DFT results

1. a-SiO2, surface OH number density = 4.1 per nm², etch step (*O)SiF3 + HF(g) + HF(g) → *OH + HF(g) + SiF4(g) (HF breaking the last Si-O back bond, with a second HF as the proton's relay; once the site has reacted with 2 HF), initial Si site coordination: 3 F at 1.57/1.57/1.57 Å + 1 O at 1.59 Å, A_cell = 1.45 nm²: rev-vdW-DF2//r²SCAN+rVV10 (remark: not checked against measurements; one patch of a glass that a learned potential made; one site of one small amorphous model; the surface is metastable, as it has a lower form) total binding energy of the two co-adsorbed molecules before reaction (negative if bound) -1.30 eV, overall reaction energy, separated reactants to separated products -0.11 eV, energy of the separated products relative to the separated reactants, at the most favourable site found -0.11 eV, reaction energy from the separated reactants to the adsorbed products, before desorption -0.58 eV, energy change on desorption of both gaseous products 0.47 eV